Calculated properties

the acidic hydrolysis of the Si-Si bond of Si(SiH₃)₂F-SiH₃ (Si cluster model) by H₃O⁺(aq) (3 further explicit waters, etchant at 1 mol/L, an alternative to the lowest path found, direct path with no adduct) was studied in ωB97M-V/SMD//B3LYP-D4 (remark: this method missed its lab check; probably too high, as the hydronium must stay beside the bond), where its Gibbs energy barrier at 25 °C (largest rise from the reactants or any minimum reached first) equals 167.2 kJ/mol.
Within HSE06 on r²SCAN geometries, an O atom (bonded to 2 In and 1 Ga; 3.26 Å from the defect) at an O vacancy with one H 5.5 Å away (charge +1; as H on metal; the missing O was bonded to 1 In and 2 Ga; the metals nearest to the vacant site are Ga at 1.8 Å, Ga at 2.1 Å, In at 2.3 Å, Ga at 2.8 Å and Ga at 3.3 Å) in a-InGaZnO (In:Ga:Zn = 2:3:1) (remark: such values missed their lab check; a learned potential made the glass) is found to have a quadrupole coupling C_Q of ¹⁷O of 5.81 MHz.
Within r2SCAN, a Ga atom (bonded to 5 O; 3.85 Å from the defect) at an O vacancy with one H 3.0 Å away (charge -1; as H on metal; the missing O was bonded to 2 Ga and 2 Zn; the metals nearest to the vacant site are Ga at 1.1 Å, Ga at 1.7 Å, Zn at 2.5 Å, Ga at 3.2 Å and Zn at 3.4 Å) in amorphous Ga-Zn oxide (Ga:Zn = 2:1) (remark: such values missed their lab check; a learned potential made the glass; metals trap two of the electrons; includes a lasting rearrangement of the glass; the sign means little, as η is near 1) is found to have a quadrupole coupling C_Q of ⁷¹Ga of -6.1 MHz and a field-gradient asymmetry η of 0.99.
An ordered monolayer of the thiol C10H5F17S (R-SH → RS* + ½ H2, R = 1H,1H,2H,2H-perfluorodecyl) on clean copper (110) surface (3.72 molecules per nm², 2 per cell) was studied in optB88-vdW on rev-vdW-DF2 geometries (remark: this kind of calculation missed its lab check; without the metal adatoms that real thiolates bind; such changes were mostly too negative; noisy by about 0.05 eV; a thicker slab binds a little more weakly), where its change in work function on coating equals 0.84 eV.
A Ga atom (neighbours O at 1.86, 1.87, 1.99 and 2.04 Å; H at 1.67 Å; nearest metal Zn at 2.85 Å; 1.67 Å from the defect) at interstitial H (charge -1; as H on metal; nearest metals Ga at 1.7 Å, Zn at 1.7 Å, Ga at 2.4 Å, In at 2.9 Å and In at 2.9 Å) in a-InGaZnO (In:Ga:Zn = 3:2:1) was studied in LAK on r²SCAN geometries (remark: such values missed their lab check; a learned potential made the glass; usually not the lowest form at this charge; the sign means little, as η is near 1), where its quadrupole coupling C_Q of ⁷¹Ga equals -23.5 MHz and its field-gradient asymmetry η equals 0.99.
Within ωB97X-D3(BJ), the bimolecular oxidative-addition reaction between RuH₂(PF₃)₃(g) and SiH₂Cl₂(g) producing RuH₃(SiHCl₂)(PF₃)₃(g) is found to have a Si-H distance (broken bond, in the product) of 2.03 Å, a Si-H Mayer bond order (broken bond, in the product) of 0.23, a Ru-Si distance (new bond in the product) of 2.36 Å, a Ru-Si Mayer bond order (new bond in the product) of 0.71, a Ru-H distance (new bond in the product) of 1.64 Å and a Ru-H Mayer bond order (new bond in the product) of 0.65.
A F interstitial (Fᵢ) in Au (Fm-3m, cubic) (most stable site, F next to 4 Au, F taken from F2 gas) was studied in PBEsol on rescaled r²SCAN geometries (remark: not checked against measurements), where its solution energy (without zero-point energy) equals 0.44 eV and its solution energy (with zero-point energy from r2SCAN) equals 0.46 eV.
AlN (wurtzite), Ga content 4.17% and Gd content 4.17% of cation sites (stress-free, one quasi-random Al44Ga2Gd2N48 cell, uniform polarization reversal through the layered hexagonal structure) was studied in r²SCAN+rVV10 (remark: not checked against measurements), where its switching barrier equals 246.9 meV per formula unit and its energy of the reversed state relative to the start, with the dopants left in place equals 0.9 meV per formula unit.
The reaction Si-O + H2 → Si-H + H-O of one molecule with one Si-O bond in amorphous La2Si2O7 (at one 1.63 Å bond picked as typical, with the attacked Si bonded to 4 O, and the leaving O to 1 Si and 2 La at angles of 103° and 134° to the bond) was studied in r²SCAN+rVV10 (remark: a learned potential made the glass; other bonds change too), where its zero-point correction to the energy of the molecule beside the bond before it reacts (relative to the free gas and the empty glass) equals 0.18 eV and its zero-point correction to the reaction energy (from the free gas and the empty glass) equals 0.26 eV.
An F atom (bonded to Si of the surface; F-surface Si 1.64 Å) of reacted XeF2 (split into Xe (with no bond to the surface) and 2 × F (on Si)) on fully Cl-covered Si(111) (one terminal Cl per top Si) (coverage 0.87 per nm²) was studied in r²SCAN on r²SCAN+rVV10 geometries (remark: other products may be lower), where its Bader charge of F (ground state) equals -0.90 e, its Bader charge of F (with the core hole, counting its charge) equals -0.11 e and its adsorbate's gain of Bader electrons with the core hole (which overstates the charge transfer) equals 0.17.
Within r²SCAN ΔSCF on r²SCAN+rVV10 geometries, a surface O atom (bonded to H and Zn, and to Si of the adsorbate; donating an H bond to O; 0.7 Å above the adsorbate-free surface's top heavy atom) beside intact adsorbed SiH2Cl2 on hydroxyl-covered wurtzite-type ZnO(0001) bearing 5.6 bridge-bonded OH groups per square nanometer (coverage 0.92 per nm²) (remark: its lab check passed, but had no case like this; the slab has an unscreened polarization field; at best metastable, as a reacted form is lower; a bond of the surface opens) is found to have a final-state (screening) part of the O 1s shift (relative to the substrate's own line) of 1.19 eV.
Within harmonic transition-state theory on optB88-vdW//rev-vdW-DF2, the reaction HCOOH* → HCOO* + H* on Mo(110) with 1.1 toluene per nm² preadsorbed (1.75 nm² cell) (remark: the same calculation in rev-vdW-DF2 missed its lab check on clean surfaces' barriers) is found to have a log10 of the forward rate constant in s⁻¹ (200 °C) of 8.3, a log10 of the forward rate constant in s⁻¹ (300 °C) of 9.2, a log10 of the forward rate constant in s⁻¹ (400 °C) of 9.8 and a log10 of the backward rate constant in s⁻¹ (300 °C, per site at unit coverages) of -2.2.
A surface N atom (bonded to 2 H and Si, and to Zn of the adsorbate; donating 2 H bonds to N; level with the adsorbate-free surface's top heavy atom) beside intact adsorbed ZnEt2 on (10-10) face of beta-Si₃N₄ bearing 4.5 NH₂ and 4.5 NH species per square nanometre (coverage 0.76 per nm²) was studied in PBEsol ΔSCF on r²SCAN+rVV10 geometries (remark: its lab check passed, but had no case like this), where its core-level N 1s binding energy (from the vacuum level of the adsorbate-free surface, calibrated to one measured line) equals 402.40 eV and its core-level N 1s binding-energy shift (relative to the substrate's own line) equals 0.92 eV.
1L AgScP₂S₆ (CuInP₂S₆ prototype) (relaxed from a polar start, dipole pointing up) was studied in PBEsol (remark: the same calculation in r2SCAN+rVV10 missed its lab check; it has no polar well), where its height of the mobile cation above the layer's middle equals -0.002 Å.
Within r2SCAN, Se on O's site in β-Ga2O3 (C2/m) (on the O site with 4 Ga neighbours at a mean 2.01 Å, net spin 0 μB at charge +6 and 1 μB at charge +5) (remark: it has rearranged away from the named sites; one charge is never the lowest (negative U); an unsure charge correction; this method missed its lab check) is found to have a transition level above valence band (+6/+5) of 0.31 eV and a transition level below conduction band (+6/+5) of 2.71 eV.
An O atom (bonded to 3 In; 3.42 Å from the defect) at interstitial H (charge +1; as a hydroxyl; nearest metals Zn at 2.3 Å, Zn at 2.4 Å, In at 2.6 Å, In at 2.8 Å and In at 2.9 Å) in amorphous indium zinc oxide with an atomic In:Zn ratio of 1:3 was studied in HSE06 on r²SCAN geometries (remark: such values missed their lab check; a learned potential made the glass), where its quadrupole coupling C_Q of ¹⁷O equals 5.07 MHz.
Within B2GP-PLYP-D3(BJ)//ωB97X-D3(BJ), the gas-phase dissociative ionization e⁻ + La(NEtMe)2(OH) → La(NEtMe)(OH)⁺ + NEtMe + 2 e⁻ (remark: not checked against measurements) is found to have a thermochemical threshold energy at 0 K of 8.08 eV.
interstitial H near Si₃N₄ on polar GaN faces (4.9 Å into the GaN from interface 2, the N face, (000-1), of GaN against Si3N4, bonded to 1 N at charge +1, bonded to 3 Ga at charge -1) was studied in HSE06 (remark: one site in one model; shallow levels aren't counted), where its stable charge across the gap of GaN equals 1 e.
A free-standing 1.16 nm thick (110) film of Al2Sc (Fd-3m) (9 atomic layers, both faces Al-terminated) was studied in r2SCAN, where its relaxed interlayer spacing (layers 1 and 2 from the top) equals 1.180 Å, its relaxed interlayer spacing (layers 2 and 3 from the top) equals 1.413 Å and its relaxed interlayer spacing (layers 3 and 4 from the top) equals 1.335 Å.
Within binary-encounter-Bethe (BEB) theory on G0W0 levels//ωB97X-D3(BJ), gaseous ScCl3(NMe3) (name: trichloro(trimethylamine)scandium) (remark: not checked against measurements) is found to have a peak total electron-impact ionization cross section of 24.7 Å² and an electron energy at the peak of the ionization cross section of 72 eV.
Vacancy-mediated migration of Bi in TiC (Fm-3m, cubic) (on Ti's site, paired with a vacancy of Ti) was studied in r2SCAN (remark: not checked against measurements), where its solute-vacancy binding energy (positive if they attract) equals 3.20 eV.
initially bare Ge(100), with buckled dimers (p(2×2)), after adsorbing 9.4 Cl per nm² (1.28 nm² cell) was studied in r²SCAN+rVV10 (remark: a rebuilt layer, which a real surface needn't reach), where its mean Bader charge before the modification (lifted surface Ge bonded to 2 Cl of the added atoms) equals 0.03 e and its mean Bader charge after the modification (lifted surface Ge bonded to 2 Cl of the added atoms) equals 0.98 e.
A substitutional Sb impurity at the La site (Sb_{La}) in hexagonal La₂O₃ (net spin 1 μB at charge +1 and 0 μB at charge 0) was studied in HSE06 (remark: one charge is never the lowest (negative U); the host also self-traps holes; such barriers missed their lab check, and real ones can be far lower), where its classical capture barrier from the configuration-coordinate curves (hole capture at charge 0) equals 0.14 eV and its Marcus capture barrier (hole capture at charge 0) equals 0.08 eV.
Within RPBE//rev-vdW-DF2, the elementary step *RuCl₂(CO)₃ + *Al → *RuCl(CO)₃ + *AlCl on the Al–Ru-terminated (110) surface of RuAl is found to have an activation barrier from the separately adsorbed reactants of 0.41 eV.
Within LAK on r²SCAN geometries, an O atom (bonded to 2 In and 2 Zn; 3.59 Å from the defect) at an O vacancy with one H 2.2 Å away (charge -1; as H on metal; the missing O was bonded to 2 In and 2 Ga; the metals nearest to the vacant site are In at 1.5 Å, Zn at 1.7 Å, In at 2.3 Å, Ga at 2.8 Å and Ga at 3.7 Å) in amorphous In-Ga-Zn oxide (In:Ga:Zn = 4:2:3) (remark: such values missed their lab check; a learned potential made the glass; metals trap two of the electrons, and in HSE06 such forms are almost never as stable as charge +1) is found to have a quadrupole coupling C_Q of ¹⁷O of -2.08 MHz.
Within PBEsol, diffusion of oxygen along the Σ5 (310)[001] symmetrical tilt grain boundary in body-centered cubic tantalum (remark: the same calculation in r2SCAN missed its lab check) is found to have a migration barrier of the interstitial O (along [001]) of 1.09 eV and a migration barrier of the interstitial O (along [1-30]) of 1.09 eV.
P substituting for C at the Si-core basal-plane 90° Shockley partial in SiC (P6₃mc, hexagonal) (4H polytype, Burgers vector 1/3⟨1-100⟩, line along ⟨11-20⟩, glide plane (0001), core structure: glide set, with the single-period reconstruction, one defect per 12.3 Å of line) was studied in r2SCAN (remark: this method missed its lab check in Si), where its binding energy to the dislocation (positive if they attract, charge +1) equals 1.66 eV.
Within r²SCAN on r²SCAN+rVV10 geometries, a Hf atom (in C6H19HfN3; bonded to 3 N, and to 3 O of the surface) of reacted Hf(NMe2)4 (split into C6H19HfN3 (with H from the slab, on Hf and O) and C2H7N (with H from the slab, with no bond to the surface)) on hydroxylated m-HfO₂(-111) termination (per nm²: 2.3 terminal OH, 2.3 μ-OH, 2.3 H₂O) (coverage 0.76 per nm²) (remark: other products may be lower) is found to have a Bader charge of Hf (ground state) of 2.52 e, a Bader charge of Hf (with the core hole, counting its charge) of 2.58 e and an adsorbate's gain of Bader electrons with the core hole (which overstates the charge transfer) of 0.41.
Within r2SCAN, an In atom (bonded to 6 O; 3.74 Å from the defect) at an O vacancy (charge +2; the missing O was bonded to 3 In; nearest metals In at 2.1 Å, In at 2.2 Å, In at 2.4 Å, In at 2.8 Å and In at 3.3 Å) in amorphous In2O3 (remark: not checked against measurements; a learned potential made the glass; without the cell's charged background, about 0.2 eV higher per unit of positive charge; with the core hole its sign may differ) is found to have an initial-state In 1s binding-energy shift (relative to its element's mean in the defect-free film) of -0.14 eV and an initial-state In 1s binding-energy shift (relative to the same atom without the defect) of 0.18 eV.
Within r2SCAN, a Ga atom (bonded to 4 O; 2.85 Å from the defect) at an O vacancy with one H 4.2 Å away (charge -1; as H on metal; the missing O was bonded to 1 In and 2 Ga; the metals nearest to the vacant site are Zn at 1.7 Å, In at 1.8 Å, In at 2.3 Å, In at 2.4 Å and Ga at 3.5 Å) in a-InGaZnO (In:Ga:Zn = 4:1:1) (remark: such values missed their lab check; a learned potential made the glass; metals trap two of the electrons, and in HSE06 such forms are almost never as stable as charge +1) is found to have a quadrupole coupling C_Q of ⁷¹Ga of 18.8 MHz and a field-gradient asymmetry η of 0.41.
The P-P pair (P_{Si}–P_{Si}) in zircon-type ZrSiO₄ (charge +1, spin 1/2, about Cs symmetry, nucleus: Zr with 8 O at 2.18 to 2.37 Å, with the most spin) was studied in r²SCAN on HSE06 geometries (remark: hardly checked against measurements for such a metal; this charge is never the stable one; much of the isotropic part may be the PAW potential's error; the isotropic part is numerically unsure by about 3 MHz; the orbital term is left out, and may be large; the isotropic part lacks core polarization; in a test radical the isotropic part was over 25% off the all-electron value), where its isotropic ⁹¹Zr hyperfine coupling a equals 165 MHz.
Within RPBE//rev-vdW-DF2, the reaction Al(CH3CH(CH2)CH3)(acac)* → Al(CH3CH(CH2)CH3)* + acac* on Al-terminated Ni2Al3(10-11) (acac: acetylacetonate) is found to have an activation barrier from the adsorbed reactant of 0.82 eV.